First-principles data

compound	theory	remark	result
cubic NbC	r2SCAN	not checked against measurements	share of the Fermi surface area (open sheets) 87 %; share of the Fermi surface area (closed electron pockets) 13 %
CsCl-type AuZn	r2SCAN	not checked against measurements; the lattice has imaginary phonons at 295 K in one or more functionals	share of the Fermi surface area (open sheets) 88 %; share of the Fermi surface area (closed hole pockets) 12 %